Task: estimate the DFT-LDA result for orthorhombic Ag2AuCu5 [Amm2].
Answer: density of states within about 0.2 eV of the Fermi energy 0.275 states/eV per atom

Q: What does rSCAN give for tetragonal W4Ru5Al [P4/mmm]?
A: The density of states within about 0.2 eV of the Fermi energy is 0.823 states/eV per atom.

Q: What does DFT-LDA give for Fe3Zn [Immm]?
A: The density of states within about 0.2 eV of the Fermi energy is 0.899 states/eV per atom, the average Fermi velocity is 2.320 10⁵ m/s, the spin polarization near the Fermi level is 5.14 % and the maximum atom-resolved spin moment is 2.095 Bohr magnetons.

Task: estimate the DFT (PBEsol) result for SrNiRuGe2 [I-4m2] (+0.8% biaxial strain in the (100) plane).
Answer: density of states within about 0.2 eV of the Fermi energy 0.382 states/eV per atom, strain-induced change in total energy 0.944 meV/atom and half-trace of the in-plane stress tensor (compression negative) 1.158 GPa

Task: estimate the optB88-vdW result for Cu2HgSnS2Te2 [Fmm2].
Answer: density of states within about 0.2 eV of the Fermi energy 0.098 states/eV per atom

Q: What does BEEF-vdW give for Ca5Pb4Al [P4/mmm] (at 0.5 GPa)?
A: The density of states within about 0.2 eV of the Fermi energy is 0.406 states/eV per atom.

Task: estimate the hybrid DFT (HSE06) result for tetragonal LaIr2Zn2 [I4/mmm] (sheared by +5.4% between the [100] and [001] axes).
Answer: density of states within about 0.2 eV of the Fermi energy 0.316 states/eV per atom, strain-induced change in total energy 3.782 meV/atom and shear stress 1.142 GPa

Task: estimate the r2SCAN+rVV10 result for tetragonal YHf4Ni5 [P4/mmm].
Answer: density of states within about 0.2 eV of the Fermi energy 0.762 states/eV per atom

Task: estimate the hybrid DFT (HSE06) result for monoclinic RuAu5 [C2/m].
Answer: density of states within about 0.2 eV of the Fermi energy 0.309 states/eV per atom

Task: estimate the GAM result for rhombohedral Mg2In3 [R-3m] ((11-20) in-plane biaxial strain of -4.5%, no out-of-plane cell relaxation).
Answer: density of states within about 0.2 eV of the Fermi energy 0.358 states/eV per atom

Task: estimate the hybrid DFT (HSE06) result for Ca2PtAu [Amm2].
Answer: density of states within about 0.2 eV of the Fermi energy 0.323 states/eV per atom and average Fermi velocity 6.905 10⁵ m/s

Task: estimate the DFT-LDA result for orthorhombic Mg2Pt4B [Cmmm].
Answer: density of states within about 0.2 eV of the Fermi energy 0.305 states/eV per atom

Q: What does hybrid DFT (HSE06) give for A15 Mo3Pt [Pm-3n] (+2% biaxial strain in the (001) plane)?
A: The density of states within about 0.2 eV of the Fermi energy is 0.611 states/eV per atom.

Task: estimate the AM05 result for hexagonal CeNiAl [P-62m] (at the lattice parameters of CeNiCd) (remark: doubtful: the average over energy may be far from the value at the Fermi level itself, and can even change the other way).
Answer: density of states within about 0.2 eV of the Fermi energy 2.605 states/eV per atom

Task: estimate the DFT-LDA result for Heusler MnCo2Si.
Answer: density of states within about 0.2 eV of the Fermi energy 0.370 states/eV per atom, average Fermi velocity 4.395 10⁵ m/s, spin polarization near the Fermi level 56.42 % and maximum atom-resolved spin moment 2.850 Bohr magnetons
In the lab, it shows an ordered moment of 3.57 μB (Heusler, for Mn).

Task: estimate the DFT (PBEsol) result for Y3Pd2Hg4 [C2/m].
Answer: density of states within about 0.2 eV of the Fermi energy 0.494 states/eV per atom